Computed values

With harmonic transition-state theory on optB88-vdW//rev-vdW-DF2, we obtain for conversion of surface-bound cyclo[CCCH2CH2CHCHCH2CH] to cyclo[CCCH2CHCHCHCH2CH] by O adatoms, with OH* as co-product, on Rh(211) (remark: the same calculation in rev-vdW-DF2 missed its lab check on barriers) a log10 of the forward rate constant in site⁻¹ s⁻¹ at 200 °C and unit coverages of -1.6, a log10 of the forward rate constant in site⁻¹ s⁻¹ at 300 °C and unit coverages of 1.0, a log10 of the forward rate constant in site⁻¹ s⁻¹ at 400 °C and unit coverages of 2.8 and a log10 of the site-normalized backward rate constant in s⁻¹ at unit coverages, 300 °C of -1.0.
Calculations on the reaction Ru(chd)* → Ru(cyclo[CH2CHCHCHCHCH])* + H* on Ru(10-11) (chd: 1,3-cyclohexadiene) with harmonic transition-state theory on rev-vdW-DF2 (remark: this method missed its lab check on barriers; the barrier may be too low, as DFT didn't follow the whole path) yield a 200 °C forward rate constant, log10(k/s⁻¹) of 8.3, a 300 °C forward rate constant, log10(k/s⁻¹) of 9.2, a 400 °C forward rate constant, log10(k/s⁻¹) of 9.9 and a log10 of the site-normalized backward rate constant in s⁻¹ at unit coverages, 300 °C of 2.4.
Calculations on the reaction Mo(C2H4)Cp2Cl* → MoCp2Cl* + C2H4* on Mo(110) with harmonic transition-state theory on RPBE//rev-vdW-DF2 yield a 200 °C forward rate constant, log10(k/s⁻¹) of 8.3, a 300 °C forward rate constant, log10(k/s⁻¹) of 9.1, a 400 °C forward rate constant, log10(k/s⁻¹) of 9.7 and a log10 of the site-normalized backward rate constant in s⁻¹ at unit coverages, 300 °C of 7.3.
Calculations on CH2C(O)CHCCHC* dissociation into CCHCCHCO* and CH2* on Ir(111) with harmonic transition-state theory on RPBE//rev-vdW-DF2 yield a 200 °C forward rate constant, log10(k/s⁻¹) of 3.0, a 300 °C forward rate constant, log10(k/s⁻¹) of 4.9, a 400 °C forward rate constant, log10(k/s⁻¹) of 6.2 and a log10 of the site-normalized backward rate constant in s⁻¹ at unit coverages, 300 °C of 2.8.